r²SCAN+U run on CuSiO3 [No. 55] finished: density = 4.04 g/cm³
r²SCAN+rVV10 run on B2OS2 [No. 164], NSP calculation finished: calculated band gap = 3.5 eV
r2SCAN run on P2O5 [No. 5] finished: formation energy = -2.1 eV/atom; vs lab value: P4O10 (hexagonal, R3c): formation enthalpy = -2984 kJ/mol (single crystal, 298.15 K, relative to white phosphorus)
r²SCAN+U run on Mn4Al2B4PoO12 [No. 121] finished: net magnetic moment = 0.0 μB/atom
r2SCAN run on Lu2MoO6 [No. 15] finished: density = 8.21 g/cm³, cohesive energy = 6.65 eV/atom
r²SCAN+DMFT at 600 K with a fixed double counting run on Ba2Fe3RuGe4 [No. 5], double counting: fixed, bands: r2scan, kelvin: 600 finished: magnetic ions' share of the states at the poorer edge of the gap by DMFT, taken as 0 if there is no gap or a wide band sets it = 0.00 %
r2SCAN run on Fe3Co2Be [P4/mmm] finished: volume = 11 Å³/atom
r2SCAN run on HfMoCo4Zn2 [No. 123] finished: formation energy = -0.1 eV/atom
r²SCAN+DMFT at 600 K with a fixed double counting run on Li4NiCuN2 [No. 164], double counting: fixed, bands: r2scan, kelvin: 600 finished: magnetic ions' share of the states at the poorer edge of the gap by DMFT, taken as 0 if there is no gap or a wide band sets it = 36 %
r2SCAN run on Zn3AlCrN4 [No. 14] finished: energy above competing phases = 94 meV/atom, cohesive energy = 3.90 eV/atom
r2SCAN run on FeTe2 [No. 205] finished: density = 6.96 g/cm³, energy above competing phases = 46 meV/atom, cohesive energy = 3.11 eV/atom, states at Fermi level = 0.43 per eV per atom; vs lab value: FeTe2 (Pnnm): density = 8.094 g/cm³ (300 K), cohesive energy = 3.02 eV per atom (atomization enthalpy at 298 K, from formation enthalpy)
r2SCAN run on Ga3AlO6 [No. 2] finished: formation energy = -2.4 eV/atom